{"compound": "InIr4Se8", "space_group": "F-43m, no. 216", "system": "(001) surface, 15.9 Å film", "method": "r2SCAN meta-GGA", "work function [eV]": 5.28}
{"compound": "Zn3AuCa", "space_group": "Cmcm, no. 63", "system": "(110) surface, 10.2 Å film", "method": "HSE06 hybrid DFT", "work function [eV]": 3.65}
{"compound": "Au2CuIn", "space_group": "I4/mmm", "system": "(100) surface, 6.3 Å film", "method": "GGA-PBEsol", "work function [eV]": 4.58}
{"compound": "Fe4Co", "space_group": "Fmmm", "system": "(010) surface, 5.9 Å film", "method": "optB88-vdW", "work function [eV]": 4.79}
{"compound": "Zn2AuZr", "space_group": "F-43m, no. 216", "system": "(110) surface, 4.5 Å film", "method": "r2SCAN meta-GGA", "work function [eV]": 4.28}
{"compound": "CoRh4V4", "space_group": "I4/mmm, no. 139", "system": "(001) surface, 7.3 Å film", "method": "optB88-vdW", "work function [eV]": 4.30}
{"compound": "Ni4Ti", "space_group": "I4/m, no. 87", "system": "(110) surface, 11.9 Å film", "method": "r2SCAN+rVV10", "work function [eV]": 4.50}
{"compound": "Ta5Sn", "system": "(010) film, about 14 Å thick ({110} on the underlying cubic axes), with W for the outermost Ta", "method": "optB88-vdW", "work function [eV]": 4.76}
{"compound": "CuUSb2", "space_group": "P4/nmm, no. 129", "system": "(101) surface, 7.8 Å film", "method": "r2SCAN meta-GGA", "work function [eV]": 4.35}
{"compound": "UNi2", "space_group": "P63/mmc", "system": "(10-10) surface, 4.2 Å film", "method": "r2SCAN meta-GGA", "work function [eV]": 3.69}
{"compound": "RhTaP", "space_group": "Pnma, no. 62", "system": "(001) surface, 7.1 Å film", "method": "r2SCAN+D3(BJ)-ATM", "work function [eV]": 4.22}
{"compound": "RuTiO4", "space_group": "P21/c, no. 14", "system": "(001) surface, 9.7 Å film", "method": "TM", "work function [eV]": 5.57}
{"compound": "Sc4AuSe3", "space_group": "P2/c", "system": "(110) surface, 9.8 Å film", "method": "GGA-PBEsol", "work function [eV]": 3.30}
{"compound": "Au2Tm", "space_group": "I4/mmm, no. 139", "system": "(001) surface, 4.5 Å film", "method": "GGA-PBEsol", "work function [eV]": 4.58}
{"compound": "Ag2Te3", "space_group": "Immm, no. 71", "system": "(001) surface, 5.0 Å film", "method": "HISS", "work function [eV]": 5.79}
{"compound": "BaRhCu2", "system": "(11-20) film, about 8 Å thick (on the ordered crystal's own axes), with Ni for the outermost Cu", "method": "r2SCAN meta-GGA", "remark": "doubtful", "work function [eV]": 3.13}